Computed values

amorphous InGaZnO4 of low density (5.53 g/cm³), Ga atom (bonded to 4 O; 3.33 Å from the defect) at interstitial H (charge -1; as H on metal; nearest metals Ga at 1.5 Å, Ga at 2.5 Å, Zn at 2.8 Å, Ga at 3.3 Å and Ga at 3.4 Å)
functional: r²SCAN
remark: such values missed their lab check; a learned potential made the glass; usually not the lowest form at this charge; includes a lasting rearrangement of the glass
⁷¹Ga quadrupole coupling constant (C_Q): 14.8 MHz
EFG asymmetry parameter η: 0.58